Task: estimate the HSE06 hybrid DFT result for Be on Si's site in 3C-SiC (F-43m) (3C polytype, charge -1, spin 1/2, about C3v symmetry, nucleus: Si with 4 C at 1.88 to 1.89 Å, 4.64 Å from the atom with the most spin, mean of 3 alike) (remark: the isotropic part lacks core polarization).
Answer: ²⁹Si a_iso -2.17 MHz and anisotropic ²⁹Si hyperfine constant b (A∥ = a + 2b) -1.05 MHz

Task: estimate the PBEsol on HSE06 geometries result for S on Si's site next to S on Si's site in diamond cubic Si (Fd-3m) (charge +1, spin 1/2, about D3d symmetry, nucleus: Si with 4 Si at 2.35 to 2.37 Å, 3.8 Å from the atom with the most spin, mean of 12 alike) (remark: probably depends on the cell's size; sensitive to the k-mesh; the isotropic part lacks core polarization).
Answer: ²⁹Si a_iso -11.3 MHz and anisotropic ²⁹Si hyperfine constant b (A∥ = a + 2b) -0.46 MHz

Q: What does PBEsol on HSE06 geometries give for the Rh_i defect in β-Si3N4 (P6_3/m) (charge 0, spin 1/2, about C1 symmetry, nucleus: Si with 4 N at 1.74 to 1.76 Å, 2.52 Å from the atom with the most spin) (remark: the isotropic part lacks core polarization)?
A: The ²⁹Si a_iso is 5.89 MHz and the anisotropic ²⁹Si hyperfine constant b (A∥ = a + 2b) is 0.29 MHz.